DFT results

crystal  symmetry  theory  bulk modulus B [GPa]
Ge₄SF₆  R3  HSE06+D3(BJ)  12
intermetallic LiNbRhTl  F-43m  PET-MAD-S 1.6+D3(BJ) (machine-learned potential)  142
NbRuIrMo  Pmmm  SevenNet-l3i5 (machine-learned potential)  260
Hf₂SnSe₄Te₂  P3m1  r²SCAN+rVV10  31
Ag2GaAlS4  I-4  PET-OMAD-S (machine-learned potential)  70
ZrHfGe2Sb2  P4mm  PBEsol  111
Cd₂HgS₂Te  Imm2  PBEsol  53
Ca₂ZnNAs  P2₁/m  PET-OMat-S (machine-learned potential)  58